Calculated properties

m-zirconium oxide, (H_i + Cl_O) complex, charge +1, spin 1/2, on the O site with 3 Zr at a mean 2.09 Å, about C1 symmetry, nucleus: Zr with 6 O at 2.11 to 2.27 Å and 1 Cl at 2.44 Å, with the most spin; HSE06 (remark: this charge is never the stable one); Voronoi spin population of the atom: 0.451 electrons; site-projected net spin of s character (PAW sphere): 0.035 electrons; N_p↑ − N_p↓ in the atom's PAW sphere: -0.001 electrons; d-projected spin magnetization within the atom's PAW sphere: 0.341 electrons; f-electron spin density integrated over the atomic PAW sphere: 0.001 electrons
Ge (germanium), (V_Ge + As_Ge) complex, at the measured lattice, charge 0, spin 1/2, about Cs symmetry, nucleus: Ge with 4 Ge at 2.45 to 2.46 Å, 4.18 Å from the atom with the most spin; DD-PBE0 on HSE06 geometries (remark: probably depends on the cell's size; sensitive to the k-mesh); Voronoi spin population of the atom: 0.029 electrons
4H-carborundum, complex of the H interstitial and a vanadium-for-Si substitution, 4H polytype, charge 0, spin 1, on the quasi-cubic site of Si, about Cs symmetry, nucleus: Si with 4 C at 1.85 to 1.93 Å, 2.76 Å from the atom with the most spin; r2SCAN on HSE06 geometries; Voronoi spin population of the atom: 0.018 electrons
diamond cubic Si (Fd-3m), Au on Si's site next to interstitial Mn, charge -1, spin 5/2, about C3v symmetry, nucleus: Mn with 9 Si at 2.50 to 2.76 Å and 1 Au at 2.52 Å, part of the defect and with the most spin; DD-PBE0 on HSE06 geometries (remark: sensitive to the k-mesh); Voronoi spin population of the atom: 3.763 electrons
ferroelectric orthorhombic hafnium dioxide, (Y_Hf + La_Hf) complex, charge -1, spin 1/2, about C1 symmetry, nucleus: La with 8 O at 2.29 to 3.08 Å, part of the defect, 2.29 Å from the atom with the most spin; DD-PBE0 on HSE06 geometries (remark: this charge is never the stable one; the electron may be partly the host's own); Voronoi spin population of the atom: 0.035 electrons
HfZrO4 (hafnium zirconate) (Pc), (V_O + Mg_Hf) complex, polar orthorhombic phase, Hf and Zr in alternate (001) planes, charge -1, spin 1/2, on the O site with 2 Hf and 1 Zr at a mean 2.11 Å, about C1 symmetry, nucleus: Hf with 6 O at 2.01 to 2.23 Å, 3.58 Å from the atom with the most spin; DD-PBE0 on HSE06 geometries; Voronoi spin population of the atom: 0.179 electrons
GaN (gallium(III) nitride), (P_N + Mn_Ga) complex, charge +1, spin 3/2, about Cs symmetry, nucleus: Mn with 3 N at 1.88 to 1.89 Å and 1 P at 2.21 Å, part of the defect and with the most spin; r2SCAN on HSE06 geometries; Voronoi spin population of the atom: 2.909 electrons
alpha-aluminium oxide (R-3c), Re_Al, charge +1, spin 3/2, about C3 symmetry, nucleus: Al with 6 O at 1.85 to 1.98 Å, 3.53 Å from the atom with the most spin, mean of 3 alike; r2SCAN on HSE06 geometries; Voronoi spin population of the atom: 0.004 electrons